Within DFT (r2SCAN), ZnNiAs (space group F-43m, No. 216) is found to have a compression modulus of 115 GPa.